Calculated properties

rev-vdW-DF2 run on Ru(cyclo[C(C(CH3)2)CHCHC(CH3)CHCH])(chd) adsorbed on Ru(0001), chd: 1,3-cyclohexadiene (remark: a bond is so stretched that an adsorbate may be little more than its pieces; some starts fell apart, so it may be short-lived) finished: q_ads (Bader) = -0.53 e, adsorption-induced work function shift Δφ for a surface area of 1.59 nm² per adsorbate = -1.27 eV, highest harmonic vibrational frequency of the adsorbate = 3087 cm-1
rev-vdW-DF2 run on CCO adsorbed on Mo(110) precovered with 10.7 O per nm², 1.12 nm² cell (remark: the layer has a lower arrangement that the search missed) finished: q_ads (Bader) = -0.76 e, adsorption-induced work function shift Δφ = 0.17 eV, highest harmonic vibrational frequency of the adsorbate = 2111 cm-1